When a neutral interstitial oxygen atom (O_i) in monoclinic AgS2 (silver sulfide) (P2/c) (S-rich environment, 24 atoms per supercell) is calculated with DFT-r2SCAN, the E_f is -0.8 eV.
When tetragonal Ca2InBiN (calcium indium bismuth nitride) (P4/mmm) is calculated with DFT-r2SCAN, the lattice constant a is 4.940 Å and the unit-cell parameter c is 4.670 Å.
We ran HISS on tetragonal Ta2NbIr intermetallic (P4_2/mmc) and found that its mean density of states in a window of roughly ±0.4 eV centred on E_F is 0.362 states/eV per atom.
When orthorhombic ZnRb2Po2 (Ibam) is calculated with DD-r2SCANH, the computed largest spacing between adjacent energy levels near the Fermi level is 2.495 eV and the computed energy gap between occupied and unoccupied states is 2.495 eV.
When a neutral interstitial helium atom (He_i) in tetragonal Ti2Pd3Ag intermetallic (P4/mmm) (24 atoms/cell) is calculated with DFT-PBEsol, the largest displacement magnitude among host-lattice atoms is 0.123 Å.
We ran SG4 on rhombohedral Sn4P5N3 (R3) (remark: doubtful: it includes the strain energy of another functional's geometry) and found that its mixing energy relative to SnN2 and SnP2 in the Pa-3 structure is 56.37 meV/atom.
When a (10-10)-oriented surface of hexagonal ReO3 (rhenium oxide) (P6/mmm) (slab thickness = 15.4 Å) is calculated with DFT-HSE06 (remark: doubtful: it includes the strain energy of another functional's geometry), the γ_surf is 1.1 J m-2.
When a (110)-oriented surface of tetragonal Ti5Rh4Pd intermetallic (P4/mmm) (slab thickness = 8.2 Å) is calculated with DFT-PBEsol, the work function Φ is 4.2 eV.
We ran DFT-HSE06 on a neutral gold vacancy defect (VAu) (4-fold site) in tetragonal LaAu2Ge2 (lanthanum gold germanide) (P4/nmm) (30 atoms/cell) and found that its mean density of states in a window of roughly ±0.4 eV centred on E_F is 0.321 states/eV per atom.
When a (100)-oriented surface of orthorhombic VMo intermetallic (Pmmn) (slab thickness = 9.2 Å) is calculated with DFT-r2SCAN, the mean density of states in a window of roughly ±0.2 eV centred on E_F is 0.988 states/eV per atom.
When the (010) surface of ScCr2Te4 (C2/m) (9.9 Å film) is calculated with DFT-r2SCAN, the mean density of states in a window of roughly ±0.2 eV centred on E_F is 0.333 states/eV per atom, the near-E_F spin polarization is 99.80 % and the largest on-site spin moment is 3.700 μ_B.
When a neutral cobalt-on-germanium antisite (CoGe) in tetragonal Co6AlGe (cobalt aluminum germanide) (P4/mmm) (32-atom supercell, referenced to the pure elements) is calculated with DFT-PBEsol, the E_f is 0.9 eV.
We ran DFT-HSE06 on a substitutional phosphorus impurity at the arsenic site (PAs) (site 4 of 4) in monoclinic GaIn7As4Sb4 (Pm) (1 of 8 replaced) (remark: doubtful: it includes the strain energy of another functional's geometry) and found that its substitution energy E_sub is 0.1 eV.
When a (11-20)-oriented surface of rhombohedral Bi2Sb2Te3 (R-3m) (slab thickness = 10.9 Å) is calculated with PET-OMat-S+D3(BJ) (machine-learned potential), the γ_surf is 0.6 J m-2.
When a (11-20)-oriented surface of hexagonal SrCuGe (strontium copper germanide) (P-6m2) (slab thickness = 12.5 Å) is calculated with DFT-HSE06 (remark: doubtful), the mean density of states in a window of roughly ±0.2 eV centred on E_F is 0.382 states/eV per atom.
We ran DFT-PBEsol on orthorhombic Zr4TiAl3 intermetallic (Fmmm) and found that its mean density of states in a window of roughly ±0.4 eV centred on E_F is 0.990 states/eV per atom, its near-E_F spin polarization is 0.33 % and its largest on-site spin moment is 0.095 μ_B.
As measured, bulk Cr2AlC (MAX phase, P63/mmc) has a band gap of 0 eV (a metal, no gap). We ran PBEsol+DMFT on the (11-20) surface of Cr2AlC (R3m) (5.6 Å film) and found that its computed band gap is 0.0 eV.
When a sheet of NbSnS4 (C2/m) (2 layers) is calculated with DFT-r2SCAN, the work function Φ is 5.8 eV.
When a freestanding sheet of monoclinic Sn4HfS9Se (Cm) (1 layer thick) is calculated with r2SCAN+D3(BJ)-ATM, the ΔH_f is -0.7 eV per atom.
We ran DFT-HSE06 on a (100)-oriented surface of tetragonal YCoRuGe2 (yttrium cobalt ruthenium germanide) (I-4m2) (slab thickness = 8.1 Å) (remark: doubtful: it includes the strain energy of another functional's geometry) and found that its γ_surf is 2.1 J m-2.
When a substitutional cobalt impurity at the iridium site (CoIr) (next to 2 In and 10 Ir) in tetragonal Ir8In intermetallic (I4/mmm) (1 of 24 replaced) is calculated with MACE-MPA-0 (machine-learned potential), the substitution energy E_sub is 0.0 eV.
When the (010) surface of CaCuIn2 (Cmcm) (5.3 Å film) is calculated with BLYP (remark: doubtful: it includes the strain energy of another functional's geometry), the γ_surf is 0.4 J m-2.
When a neutral selenium vacancy defect (VSe) (next to 2 Cd and 4 Sn) in tetragonal Cd3SnSe4 (cadmium tin selenide) (P4/mmm) (32 atoms/cell) is calculated with DFT-r2SCAN, the mean density of states in a window of roughly ±0.4 eV centred on E_F is 0.143 states/eV per atom.
When Y-124 (Cu4YBa2O8) is calculated with DFT-PBEsol, the mean density of states in a window of roughly ±0.4 eV centred on E_F is 0.250 states/eV per atom.
We ran DFT-r2SCAN on a (110)-oriented surface of cubic MgIrRhAl intermetallic (F-43m) (slab thickness = 10.7 Å) and found that its work function Φ is 4.5 eV.
When a substitutional silicon impurity at the germanium site (SiGe) (12-fold site) in rhombohedral LaGe3 (lanthanum germanide) (R-3m) (doped with 2.78% silicon) is calculated with DFT (LDA) (remark: doubtful), the mean density of states in a window of roughly ±0.4 eV centred on E_F is 0.476 states/eV per atom.
When a substitutional manganese impurity at the cobalt site (MnCo) in cubic CoNiAs (cobalt nickel arsenide) (F-43m) (1 of 8 replaced) is calculated with DFT-HSE06, the mean density of states in a window of roughly ±0.4 eV centred on E_F is 0.261 states/eV per atom.
In experiments on Cs2V5O13 (I4mm), a = 7.762, c = 11.74 Å (tetragonal, X-ray diffraction). We ran DFT-r2SCAN on tetragonal Cs2V5O13 (cesium vanadium oxide) (I4mm) and found that its lattice constant a is 7.802 Å and its unit-cell parameter c is 11.74 Å.
We ran RS-DDH on a substitutional gold impurity at the silver site (AuAg) in tetragonal Ag2MgSiTe4 (I-42m) (1 of 8 replaced) and found that its computed largest spacing between adjacent energy levels near the Fermi level is 1.199 eV and its computed energy gap between occupied and unoccupied states is 1.199 eV.
We ran DFT-PBEsol on a (11-20)-oriented surface of rhombohedral ordered AlAs0.6Sb0.4 (R3m) (slab thickness = 6.2 Å) and found that its electron affinity χ is 5.1 eV.
We ran BLYP on tetragonal Mg3BN3 (P4/mmm) (remark: doubtful) and found that its ε_∞ (isotropic average) is 4.889 and its long-wavelength index of refraction (isotropic average) is 2.211.
When SrCa5Ga4P8 (C2) is calculated with DFT-HSE06, the mixing energy relative to Sr3Ga2P4 and Ca3Ga2P4 in the C2/c structure is 15.84 meV/atom.